Simulation summary

L12 InAg3 / WC / lowest optical phonon at the zone centre (negative if imaginary) 102.0 cm⁻¹
Sn3SSe2 in Immm / PET-OMat-S (machine-learned potential) / lowest optical phonon at the zone centre (negative if imaginary) -74.21 cm⁻¹
Mo2W in P-3m1, -1% equibiaxial strain in (0001) / PET-MAD-S 1.6 (machine-learned potential) / lowest optical phonon at the zone centre (negative if imaginary) 160.2 cm⁻¹
CuBiSeO in P4/nmm / vdW-DF / lowest optical phonon at the zone centre (negative if imaginary) 47.12 cm⁻¹